Calculated properties

| crystal | symmetry | case | functional | remark | result |
|---|---|---|---|---|---|
| 0.25 ML O(fcc)/Ir(111)-(2×2) | - | O atom (bonded to O, and to Ir of the surface) of intact adsorbed O2, 0.98 nm⁻² coverage | PBEsol ΔSCF on r2SCAN+rVV10 geometries | not checked against measurements | oxygen 1s core-electron binding energy shift (ΔCEBE) from O bonded to 2 H in gaseous H$_2$O, after addition of the work function of the surface without adsorbate -3.27 eV |
| zinc-blende ZnS | F-43m | Na on Zn's site next to interstitial H, charge 0, C3v symmetry, local vibrational mode: the highest of 8, mainly a stretch of S-H | r2SCAN meta-GGA | - | fraction of the mode's kinetic energy localized on the defect's H atom 0.97; normalized kinetic energy distribution (KED) weight in the mode for a neighboring S atom 1.35 Å away from the defect's H 0.03; tilt of the defect H atom's oscillation direction away from ⟨111⟩ 0 ° |
| amorphous ternary oxide containing indium and gallium in a mole ratio of 1 to 5 | - | O atom (bonded to 2 In and 1 Ga; 3.55 Å from the defect) at interstitial H (charge +1; as a hydroxyl; nearest metals In at 2.4 Å, Ga at 2.5 Å, In at 2.6 Å, Ga at 3.0 Å and Ga at 3.4 Å) | r2SCAN meta-GGA | such values missed their lab check; a learned potential made the glass | ¹⁷O QCC (C_Q) 5.43 MHz; EFG tensor asymmetry 0.43 |
| amorphous InGaZnO4 with 6.9 OH per nm² | - | reaction O-H* + MoO2Cl2 → O-MoO2Cl* + HCl (first ligand exchange), 1.16 nm² cell | rev-vdW-DF2//r2SCAN+rVV10 | r2SCAN+rVV10 missed its lab check on barriers; one patch of a glass that a learned potential made | ΔE‡ (from the adsorbed state) 0.70 eV; apparent activation energy (TS relative to the separated reactants) -0.76 eV; reverse reaction barrier relative to the adsorbed product state 0.29 eV; overall kinetic barrier for reaction and desorption (largest cumulative climb between any state and a later one) 0.73 eV |
| the gas-phase abstraction Pt(CH3)3Cp + H → Pt(CH2)(CH3)2Cp + H2 | - | - | transition-state theory with Eckart tunneling on PW6B95-D3(BJ)//ωB97X-D3(BJ) | not checked against measurements | log10(k$_∞$/cm³ molecule⁻¹ s⁻¹) at 100 °C -14.1; log10(k$_∞$/cm³ molecule⁻¹ s⁻¹) at 200 °C -13.5; log10(k$_∞$/cm³ molecule⁻¹ s⁻¹) at 300 °C -13.1; log10(k$_∞$/cm³ molecule⁻¹ s⁻¹) at 400 °C -12.8 |
| amorphous ternary oxide containing indium and gallium in a mole ratio of 1 to 1 | - | O atom (bonded to 1 In and 2 Ga; 3.71 Å from the defect) at an O vacancy holding two H (charge +2; as one H on metal and a hydroxyl; the missing O was bonded to 1 In and 2 Ga; nearest metals In at 2.0 Å, Ga at 2.2 Å, Ga at 2.2 Å, Ga at 3.2 Å and In at 3.3 Å) | r2SCAN meta-GGA | such values missed their lab check; a learned potential made the glass; the structure isn't a minimum in HSE06 | ¹⁷O QCC (C_Q) 4.01 MHz; EFG tensor asymmetry 0.47 |
| bare molybdenum(110) | - | reaction [C4H9S]* + MoOF4 → F* + [C4H9S]MoOF3* at a full inhibitor layer of butanethiol (bound by BuSH → C4H9S* + ½ H2; 5.9 per nm²), less one molecule per cell,, in-plane cell area 1.54 nm² | optB88-vdW//r2SCAN+rVV10 | not checked against measurements | E(adsorbed products) − E(separated reactants) -3.02 eV; net reaction energy with reactants and products at infinite separation 1.32 eV |
| AlBrCl$_2$ adsorbed on the Al-terminated Al$_3$Ti(110) surface | - | - | rev-vdW-DF2 | - | adsorption-induced change in zero-point energy 0 eV; net atoms-in-molecules (AIM) charge of the adsorbate -1.22 e; ΔΦ upon adsorption (1 adsorbate per 1.4 nm²) 0.56 eV; highest harmonic wavenumber of the adsorbate 355 1/cm |
| amorphous 1:3:2 indium-gallium-zinc oxide | - | Ga atom (with a share of the trapped electrons; neighbours O at 1.88, 1.90 and 2.03 Å; nearest metal Zn at 2.47 Å; 1.57 Å from the defect) at an O vacancy holding one H (charge -1; as H on metal; the missing O was bonded to 1 Ga and 3 Zn; nearest metals Ga at 1.6 Å, Zn at 1.6 Å, Ga at 2.0 Å, Ga at 3.2 Å and Ga at 3.3 Å) | r2SCAN ΔSCF | not checked against measurements; a learned potential made the glass; it may ionize in a larger cell; metals trap two of the electrons, and in HSE06 such forms are almost never as stable as charge +1; without the cell's charged background, about 0.2 eV higher per unit of positive charge | XPS chemical shift ΔE$_b$ of the Ga 2p level relative to its mean in the defect-free film -0.81 eV |
| Mg,W-codoped polar orthorhombic Hf$_{0.5}$Zr$_{0.5}$O$_2$ (Pca2₁) with 3.12% Mg and 3.12% W on the cation sites | - | zero stress, one Hf$_{15}$Zr$_{15}$MgWO$_{64}$ special quasirandom structure (SQS) | DFT (PBEsol) | not checked against measurements | a-axis lattice constant 5.237 Å; lattice parameter b 5.026 Å; c 5.052 Å |
| loss of one Ga atom from Ga(NH$_3$) to give NH$_3$ in the gas phase | - | - | r2SCAN-D4//ωB97X-D3(BJ) | not checked against measurements | BDE at 0 K 0.43 eV |
| hydroxylated m-HfO$_2$($\bar{1}$11) slab with 2.3 singly coordinated and 2.3 bridge-bonded OH groups per nm² of surface | - | O atom (bonded to C) of intact adsorbed Mo(CO)6, 0.76 nm⁻² coverage | PBEsol ΔSCF on r2SCAN+rVV10 geometries | not checked against measurements; a bond of the surface opens | core-level O 1s binding-energy shift (relative to O bonded to C in gaseous hexacarbonylmolybdenum) -1.82 eV |
| TiN(100) (clean surface) | - | reaction [CH3O]* + Mo(PhEt)2 → [CH3O]Mo(PhEt)* + PhEt (Mo(PhEt)2 = bis(ethylbenzene)molybdenum) at a full inhibitor layer of trimethoxy(propyl)silane (bound by Si(nPr)(OMe)3 → SiC5H13O2* + CH3O*; 1.7 per nm²), less one molecule per cell,, in-plane cell area 1.78 nm² | rev-vdW-DF2//r2SCAN+rVV10 | not checked against measurements; its electronic state is in doubt | E(adsorbed products) − E(separated reactants) -1.22 eV; net reaction energy with reactants and products at infinite separation -0.62 eV |
| tetragonal (P42/nmc) ZrO2 with Ge on 6.25% of the cation sites, with the dopants filling adjacent cation planes in turn, normal to the polar phase's b axis | - | stress-free, Zr30Ge2O64 cell | DFT (PBEsol) | the same calculation in r2SCAN+rVV10 missed its lab check | tr(ε^S)/3 (static, relative) 37.1; lowest principal low-frequency permittivity at constant strain, electronic plus ionic 22.4; intermediate principal static dielectric constant at constant strain 42.1; maximum principal value of the clamped static dielectric tensor (constant strain) 46.8 |
| WSi$_2$ (tungsten disilicide) | - | step along [001] on the (110) surface, C11b structure, unreconstructed, one layer high, from the vicinal (530) surface with terraces 9.1 Å wide | RPBE on rescaled PBEsol geometries | such dipoles came out smaller than the few measured ones | step dipole per period along the edge (positive values lower the work function) -0.527 D |
| amorphous ternary oxide containing indium and zinc in a mole ratio of 5 to 1 | - | O atom (bonded to 4 In; to 3 In without the defect; 2.65 Å from the defect) at interstitial H (charge -1; as H on metal; nearest metals In at 1.8 Å, In at 2.6 Å, In at 2.7 Å, In at 3.0 Å and In at 3.1 Å) | HSE06 on r2SCAN geometries | such values missed their lab check; a learned potential made the glass; usually not the lowest form at this charge | ¹⁷O QCC (C_Q) -2.98 MHz |